Computed values

Calculations on a sheet of HfTaSe₂Te₂ (C2/m) (1 monolayer) with r2SCAN+D3(BJ) yield a formation energy of -0.81 eV/atom.